DFT results

Within DFT (r2SCAN), CaYRu$_4$Si$_4$ (space group P4/mmm) is found to have a ΔE$_f$ of -0.87 eV/atom.

ordered ZrSe$_{1.5}$S$_{0.5}$ (space group R-3m) (gap: G0W0, wavelength: 1550, thickness: 500) was studied in r2SCAN with independent particles and G0W0's gap, at 1550 nm, where its refractive index n at 1550 nm (below the direct band gap) equals 3.15 and its double refraction at 1550 nm (if that is longer than the direct-gap wavelength) equals 0.132.

Within r2SCAN+rVV10, NaMgBO$_3$ (space group C2/c) is found to have a computed bandgap energy of 4.63 eV.

NaSc(SO4)2 (space group C2/m) was studied in hybrid DFT (HSE06), where its computed bandgap energy equals 6.17 eV.

KNa$_2$CuO$_2$ (space group I4mm) was studied in DD-r2SCANH with spin-orbit coupling, where its DD-r²SCANH E$_g$(min. direct) − E$_g$(fundamental) equals 0.49 eV.

Within DFT (r2SCAN), Tc$_5$ZnGa$_3$Si$_6$ (space group Cc) is found to have a V/N of 13.3 Å³/atom.

Within hybrid DFT (HSE06), Ba(N$_3$)Cl (space group I-4m2) is found to have a computed minimum vertical gap between the valence and conduction bands of 5.65 eV.

Within DFT (r2SCAN), YAu$_6$ (space group R-3) (spin polarization neglected) is found to have a theoretical density of 16.09 g/cm³, a cohesion energy of 3.94 eV/atom and a DOS at the Fermi level of 0.307 per eV per atom.

Within r2SCAN+rVV10, thallous chloroplatinate (space group Fm-3m, cubic) is found to have a ΔE$_f$ of -1.04 eV/atom.

Within DFT (r2SCAN), Li$_8$TeO$_6$ (space group R-3) is found to have a ΔE$_f$ of -1.79 eV/atom.

Within DFT (r2SCAN), AuTh$_2$N$_2$ (space group I4/mmm) is found to have a smallest principal plasma frequency of 0.98 eV, an intraband plasma frequency maximised over crystal directions of 4.06 eV, a root-mean-square Fermi speed ⟨v_F²⟩^(1/2) of 5.45 10⁵ m/s, a ρλ figure of merit of 24.1 10⁻¹⁶ Ω m², a ρ$_{0λ}$ along the optimal transport axis of 16.5 10⁻¹⁶ Ω m² and a resistivity × electron MFP, worst axis of 282.9 10⁻¹⁶ Ω m².

In experiments on Cu2CdGeS4 (wurtz-stannite, Pmn21), the band gap is 2.0 eV (300 K, average or recommended value). Within hybrid DFT (HSE06), Cu$_2$CdGeS$_4$ (space group Pc) is found to have a computed bandgap energy of 1.70 eV.